DFT results

crystal; case; method; remark; result
(-111)-oriented monoclinic HfO2 after surface hydroxylation (2.3 × 10¹⁴ terminal and 2.3 × 10¹⁴ bridging OH groups/cm²); "C atom (in CH3O3S; bonded to 3 H and S) of the adsorbed product of the step OH* + MeSO3H → O3SMe* + H2O, coverage = 0.76/nm2"; HSE06 ΔSCF on r2SCAN+rVV10 geometries; "its lab check passed, but had no case like this; the product may have lower forms"; EB(C 1s) (adsorbate-free surface E_vac = 0, calibrated to one experimental line) 291.37 eV
AlN(10-10) with coadsorbed NH2 and H, one on each first-layer Al and N atom, respectively; "C atom (in C4H10Al; bonded to 2 H, C and Al; one of 2 alike) of the adsorbed product of the step N-H* + AlEt3 → N-AlEt2* + C2H6, coverage = 1.08/nm2"; HSE06 ΔSCF on r2SCAN+rVV10 geometries; "its lab check passed, but had no case like this; the product may have lower forms"; EB(C 1s) (adsorbate-free surface E_vac = 0, calibrated to one experimental line) 287.79 eV
clean (110) surface of tungsten; "C atom (in CH3O2S; bonded to 3 H and S) of reacted MeSO3H (split into CH3O2S (on W) and OH (on W)), coverage = 0.88/nm2"; PBEsol ΔSCF on r2SCAN+rVV10 geometries; "its lab check passed, but had no case like this; other products may be lower"; C 1s binding energy (referenced to the Fermi level, calibrated to one measured line) 285.16 eV
clean (0001) surface of ruthenium; "C atom (bonded to H, N and C, and to Ru of the surface; one of 2 alike) of intact adsorbed imidazole, coverage = 0.99/nm2"; PBEsol ΔSCF on r2SCAN+rVV10 geometries; its lab check passed, but had no case like this; C 1s binding energy (referenced to the Fermi level, calibrated to one measured line) 285.02 eV
monoclinic ZrO2(-111) hydroxylated to 4.5 bridged OH groups/nm²; "C atom (in CH3O3S; bonded to 3 H and S) of the adsorbed product of the step OH* + MeSO3H → O3SMe* + H2O, coverage = 0.75/nm2"; HSE06 ΔSCF on r2SCAN+rVV10 geometries; "its lab check passed, but had no case like this; the product may have lower forms"; EB(C 1s) (adsorbate-free surface E_vac = 0, calibrated to one experimental line) 291.17 eV
gaseous triisopropoxyborane (B(OiPr)3); "C atom (bonded to 3 H and C; one of 6 alike), free molecule"; PBEsol ΔSCF on r2SCAN+rVV10 geometries; -; "EB(C 1s) (E_vac = 0, calibrated to one experimental line) 290.32 eV; ΔEB(C 1s) relative to C bound to 4 H in CH4(g) -0.52 eV"
bare amorphous InGaZnO4; C atom (bonded to 3 H and C) of intact adsorbed Pt(MeCp)Me3, coverage 0.86 per nm²; PBEsol ΔSCF on r2SCAN+rVV10 geometries; "its lab check passed, but had no case like this; one small patch, and a learned potential made the glass"; EB(C 1s) (adsorbate-free surface E_vac = 0, calibrated to one experimental line) 290.98 eV
hydroxylated (111) surface of bixbyite-type In2O3 with a bridging OH coverage of 3.4 nm⁻²; "C atom (in C2H5S; bonded to 3 H and C) of reacted EtSH (split into C2H5S (on In) and H (on O)), coverage = 0.56/nm2"; r2SCAN ΔSCF on r2SCAN+rVV10 geometries; "its lab check passed, but had no case like this; other products may be lower"; EB(C 1s) (adsorbate-free surface E_vac = 0, calibrated to one experimental line) 289.35 eV
H-terminated Si(100)-(2×1) (one H per dimer atom); "C atom (in C4F5; bonded to 2 F and C; 2.6 Å above the adsorbate-free surface's top heavy atom) of reacted hexafluorobutadiene (split into C4F5 (on Si) and F (on Si)), coverage = 0.85/nm2"; HSE06 ΔSCF on r2SCAN+rVV10 geometries; "its lab check passed, but had no case like this; other products may be lower; less sure, as electrons probably drifted into a level that the hole pulls down"; EB(C 1s) (adsorbate-free surface E_vac = 0, calibrated to one experimental line) 293.87 eV
Mo(110), with half a layer of O in threefold hollows (2×1); "C atom (in C2H5; bonded to 3 H and C) of reacted GaEt3 (split into C4H10Ga (on O) and C2H5 (on Mo)), coverage 0.89 per nm²"; r2SCAN ΔSCF on r2SCAN+rVV10 geometries; "its lab check passed, but had no case like this; other products may be lower"; C 1s binding energy (referenced to the Fermi level, calibrated to one measured line) 284.25 eV
Si3N4 (amorphous, 4.3 NH2 + 4.3 NH per nm²); "C atom (in C9H10O2Ru; bonded to 2 H, C and Ru) of reacted RuCpEt(CO)2 (inserted into a surface Si-N bond), coverage = 0.86/nm2"; r2SCAN ΔSCF on r2SCAN+rVV10 geometries; "its lab check passed, but had no case like this; one small patch, and a learned potential made the glass; the surface is metastable, as it has a lower form; other products may be lower"; EB(C 1s) (adsorbate-free surface E_vac = 0, calibrated to one experimental line) 287.35 eV
clean (111) surface of iridium; C atom (bonded to 2 H and C, and to Ir of the surface) of intact adsorbed AlEt3, coverage = 0.98/nm2; r2SCAN ΔSCF on r2SCAN+rVV10 geometries; "its lab check passed, but had no case like this; partly dissociated, with a bond stretched by over 18%"; C 1s binding energy (referenced to the Fermi level, calibrated to one measured line) 283.90 eV
surface of dried amorphous SiO2, with exposed Si atoms under strain and 1.4 free OH per square nanometre; "C atom (in C9H24N3Zr; bonded to 3 H and N; C-N 1.45 Å) of reacted Zr(NEtMe)4 (split into C9H24N3Zr (on O and Si) and C3H8N (on Si)), coverage = 0.69/nm2"; PBEsol ΔSCF on r2SCAN+rVV10 geometries; "its lab check passed, but had no case like this; one small patch, and a learned potential made the glass; the surface is metastable, as it has a lower form; other products may be lower"; EB(C 1s) (adsorbate-free surface E_vac = 0, calibrated to one experimental line) 290.07 eV
gaseous (1,5-cyclooctadiene)(ethylcyclopentadienyl)iridium (Ir(EtCp)(cod)); "C atom (bonded to H, 2 C and Ir; C-C 1.43 Å, C-Ir 2.24 Å; one of 2 alike), isolated molecule"; RPBE ΔSCF on r2SCAN+rVV10 geometries; its lab check passed, but lacked some of these elements; "EB(C 1s) (E_vac = 0, calibrated to one experimental line) 289.85 eV; ΔEB(C 1s) relative to C bound to 4 H in CH4(g) -1.00 eV"
clean (110) surface of InP; C atom (bonded to 2 H, O and C) of intact adsorbed EtOH, coverage = 0.68/nm2; r2SCAN ΔSCF on r2SCAN+rVV10 geometries; its lab check passed, but had no case like this; EB(C 1s) (adsorbate-free surface E_vac = 0, calibrated to one experimental line) 291.79 eV
gaseous bis(tert-butylimido)bis(dimethylamido)molybdenum (Mo(NtBu)2(NMe2)2); "C atom (bonded to 3 H and N; one of 4 alike), free molecule"; PBEsol ΔSCF on r2SCAN+rVV10 geometries; its lab check passed, but lacked some of these elements; "EB(C 1s) (E_vac = 0, calibrated to one experimental line) 290.74 eV; ΔEB(C 1s) relative to C bound to 4 H in CH4(g) -0.10 eV"
bare α-Al2O3(0001); C atom (bonded to H and 2 C) of intact adsorbed thiophene, coverage 0.73 per nm²; HSE06 ΔSCF on r2SCAN+rVV10 geometries; its lab check passed, but had no case like this; EB(C 1s) (adsorbate-free surface E_vac = 0, calibrated to one experimental line) 290.60 eV
clean (100) surface of TiN; "C atom (bonded to 2 H and 2 C; one of 2 alike) of intact adsorbed (benzene)(1,3-cyclohexadiene)ruthenium, coverage = 0.86/nm2"; PBEsol ΔSCF on r2SCAN+rVV10 geometries; "its lab check passed, but had no case like this; partly dissociated, with a bond stretched by over 18%; the hole is probably overscreened in this small cell; a charge-transfer final state, so the main line may lie higher"; C 1s binding energy (referenced to the Fermi level, calibrated to one measured line) 285.67 eV
clean (111) surface of copper; C atom (bonded to 3 H and C) of intact adsorbed BuSH, coverage = 1.14/nm2; r2SCAN ΔSCF on r2SCAN+rVV10 geometries; "its lab check passed, but had no case like this; the hole is probably overscreened in this small cell"; C 1s binding energy (referenced to the Fermi level, calibrated to one measured line) 284.83 eV
clean (111) surface of rhodium; C atom (bonded to H, O and 2 C) of intact adsorbed iPrOH, coverage = 1.01/nm2; RPBE ΔSCF on r2SCAN+rVV10 geometries; -; C 1s binding energy (referenced to the Fermi level, calibrated to one measured line) 286.12 eV
gaseous (1,3-cyclohexadiene)(methylcyclopentadienyl)iridium (Ir(MeCp)(chd)); "C atom (bonded to 2 H and 2 C; one of 2 alike), free molecule"; PBEsol ΔSCF on r2SCAN+rVV10 geometries; its lab check passed, but lacked some of these elements; "EB(C 1s) (E_vac = 0, calibrated to one experimental line) 289.92 eV; ΔEB(C 1s) relative to C bound to 4 H in CH4(g) -0.92 eV"
gaseous toluene; C atom (bonded to 3 C), free molecule; RPBE ΔSCF on r2SCAN+rVV10 geometries; -; "EB(C 1s) (E_vac = 0, calibrated to one experimental line) 290.27 eV; ΔEB(C 1s) relative to C bound to 4 H in CH4(g) -0.57 eV"
gaseous (dimethylamino)trimethylsilane (SiMe3(NMe2)); "C atom (bonded to 3 H and Si; one of 3 alike), isolated molecule"; r2SCAN ΔSCF on r2SCAN+rVV10 geometries; -; "EB(C 1s) (E_vac = 0, calibrated to one experimental line) 289.70 eV; ΔEB(C 1s) relative to C bound to 4 H in CH4(g) -1.14 eV; initial-state C 1s chemical shift referenced to C bonded to 4 H atoms in the free CH4 molecule -0.24 eV; final-state effect on the C 1s core-electron binding energy shift from C bonded to 4 H in gaseous CH4 -0.90 eV"
clean (110) surface of NiAl; C atom (bonded to 3 H, and to Al and 2 Ni of the surface) of intact adsorbed CH3, coverage = 1.08/nm2; PBEsol ΔSCF on r2SCAN+rVV10 geometries; its lab check passed, but had no case like this; C 1s binding energy (referenced to the Fermi level, calibrated to one measured line) 284.18 eV
clean C54-TiSi2(001); C atom (bonded to 3 H and S) of intact adsorbed MeSH, coverage = 0.64/nm2; RPBE ΔSCF on r2SCAN+rVV10 geometries; "its lab check passed, but had no case like this; the thin slab distorts; the surface is metastable, as it has a lower form"; C 1s binding energy (referenced to the Fermi level, calibrated to one measured line) 285.60 eV
gaseous 1,3-diisopropyltriazene (Htriaz); "C atom (bonded to H, N and 2 C; C-N 1.47 Å, C-C 1.52 Å), free molecule"; r2SCAN ΔSCF on r2SCAN+rVV10 geometries; -; "EB(C 1s) (E_vac = 0, calibrated to one experimental line) 290.94 eV; ΔEB(C 1s) relative to C bound to 4 H in CH4(g) 0.10 eV; initial-state C 1s chemical shift referenced to C bonded to 4 H atoms in the free CH4 molecule 1.22 eV; final-state effect on the C 1s core-electron binding energy shift from C bonded to 4 H in gaseous CH4 -1.12 eV"